Computed values

ωB97X-D3(BJ) run on the product complex of the gas-phase protolysis HfH(CH3O)3 + H2 → HfH2(CH3O)2 + CH3OH, singlet finished: distance between the H and O atoms that become bonded in the reaction = 0.97 angstrom, hydrogen-oxygen bond order from Mayer analysis for the bond that the reaction forms = 0.94
ωB97X-D3(BJ) run on the product complex of the gas-phase protolysis Ta(CH3O)5 + HI → Ta(CH3O)4I + CH3OH, singlet finished: distance between the H and O atoms that become bonded in the reaction = 0.97 angstrom, hydrogen-oxygen bond order from Mayer analysis for the bond that the reaction forms = 0.91